When phenacite-type Ge3N4 (P63/m starting geometry) is calculated with PBE+D3(BJ), the atomic volume is 13 Å^3/atom.
We ran GGA-PBEsol on CrNbS4 (No. 65) (uniaxial [001] strain of -1%) and found that its electronic density of states near the Fermi level (within about 0.2 eV) is 0.522 states/eV per atom, its spin polarisation in the vicinity of the Fermi level is 20.86 %, its largest local spin magnetic moment μ_spin is 2.068 μB, its energy relative to the unstrained structure is 0.801 meV atom⁻¹ and its uniaxial stress σ (positive in tension) is -1.185 GPa.
We ran GGA-PBE on Li3Al2Sb2 (No. 12) and found that its electronic density of states near the Fermi level (within about 0.2 eV) is 0.264 states/eV per atom.
When NaBiH6 (R-3) (+0.75% biaxial strain in the (0001) plane) is calculated with GGA-PBE (remark: doubtful), the atomic volume is 14 Å^3/atom.